Q: What does DFT (PBEsol) give for the neutral H interstitial (H_i) in rooseveltite (BiAsO4) (24-atom simulation cell)?
A: The total spin moment per cell is 1 μB and the largest atomic spin magnetic moment is 0.195 μB.

Q: What does vdW-DF-cx+U give for Sb substituting for Ge in ilmenite-type MnGeO3 in R-3 (1 in 8)?
A: The total spin moment per cell is 0.927 μB and the largest atomic spin magnetic moment is 4.642 μB.

Q: What does DFT (LDA) give for Ta replacing Zr (TaZr) in t-ZrO2 (12.5% Ta doping) (remark: doubtful: the moment doesn't fit the electron count, so bands are partly filled on this k-mesh)?
A: The total spin moment per cell is 0.770 μB and the largest atomic spin magnetic moment is 0.243 μB.

Q: What does optB86b-vdW give for Bi replacing Hf (BiHf) in Mg2GeHfO6 in R3 (site fraction 1/4)?
A: The total spin moment per cell is 0.998 μB and the largest atomic spin magnetic moment is 0.164 μB.

Task: estimate the DFT (LDA) result for a neutral In vacancy (VIn) in CdInAlO4 in R3m (28-atom simulation cell).
Answer: total spin moment per cell 2.999 μB and largest atomic spin magnetic moment 0.357 μB

Task: estimate the rVV10 result for Sb replacing Mo (SbMo) (site 2 of 2) in Mo3WS8 in Imm2 (site fraction 1/6) (remark: doubtful).
Answer: total spin moment per cell 0.152 μB and largest atomic spin magnetic moment 0.031 μB

Task: estimate the DFT (LDA) result for N replacing O (NO) in Mg2ZrO4 in I-42d (12.5% N doping).
Answer: total spin moment per cell 1 μB and largest atomic spin magnetic moment 0.510 μB

Task: estimate the TASK result for Sb substituting for Te in TiRuTe in F-43m (1 in 8) (remark: doubtful: the moment doesn't fit the electron count, so bands are partly filled on this k-mesh).
Answer: total spin moment per cell 0.775 μB and largest atomic spin magnetic moment 0.162 μB

Q: What does PBE+D3 give for a neutral In vacancy (VIn) (site 3 of 5) in In5P4As in Cm (30-atom simulation cell) (remark: doubtful: the moment doesn't fit the electron count, so bands are partly filled on this k-mesh)?
A: The total spin moment per cell is 1.341 μB and the largest atomic spin magnetic moment is 0.178 μB.

Task: estimate the PBE+D3(BJ) result for Sb replacing Mo (SbMo) in MoWSe4 in P-3m1 (25% Sb doping) (remark: doubtful).
Answer: total spin moment per cell 0.080 μB and largest atomic spin magnetic moment 0.021 μB

Q: What does PBE+D3 give for Ag substituting for Mg (site 2 of 2) in Mg4GeSiO8 in P3m1 (12.5% Ag)?
A: The total spin moment per cell is 1 μB and the largest atomic spin magnetic moment is 0.445 μB.

Task: estimate the DFT (PBEsol) result for a neutral C interstitial in SnSi5C6 in P3m1 (48-atom cell) (remark: doubtful: the moment doesn't fit the electron count, so bands are partly filled on this k-mesh).
Answer: total spin moment per cell 0.875 μB and largest atomic spin magnetic moment 0.237 μB